Within DFT (PBEsol), the (001) surface plane of NbS2 (I41/amd) (t_film = 4.8 Å) (remark: doubtful) is found to have an electronic density of states near the Fermi level (within about 0.2 eV) of 0.430 states/eV per atom.
A 2D sheet of Al6TeS2Se3 was studied in PET-MAD-S 1.6+D3(BJ) (machine-learned potential), where its E_form equals -0.78 eV atom⁻¹.
The (100) surface plane of Zr3Ga2 (P4/mbm) (t_film = 7.3 Å) was studied in DFT (PBEsol), where its ⟨dNN⟩ equals 2.704 angstrom, its film thickness (nucleus to nucleus) equals 5.765 angstrom and its shortest interatomic contact equals 2.590 angstrom.
ZnSnAsP (Cc) was studied in rev-vdW-DF2, where its cell volume per atom equals 24.9 Å3/atom.
A P substitutional on As in tetragonal BaNi2As2 (I4/mmm) (with 25% phosphorus) was studied in DFT (PBEsol), where its electronic density of states near the Fermi level (within about 0.4 eV) equals 0.697 states/eV per atom.
Within DFT-LDA, the (11-20) surface plane of Na2ClBr (R-3m) (t_film = 4.0 Å) is found to have a ⟨dNN⟩ of 2.627 angstrom, a film thickness (nucleus to nucleus) of 2.348 angstrom and a shortest interatomic contact of 2.588 angstrom.
Mg3Cu2Ag3 (C222) was studied in PET-OMAD-S (machine-learned potential), where its shear sound speed (polycrystalline) equals 2.072 km/s and its Debye temperature derived from elastic moduli equals 275.2 K.
A neutral In vacancy in InAs (supercell size: 32 atoms, chemical potential limit: As-rich) was studied in DFT (PBE), where its energy of formation equals 2.51 eV.